DFT results

Sc<sub>5</sub>As<sub>4</sub>Se(110) surface (I4/m, no. 87), film 12.1 angstroms in thickness by DFT-HSE06 -> density of states within about 0.2 eV of the Fermi energy 0.182 states/eV per atom